CdI2-type hafnium diselenide / r²SCAN+rVV10 / average volume per atom 25.2 Å^3/atom
InGaAlAs3 in Cc / PBEsol / average volume per atom 24.4 Å^3/atom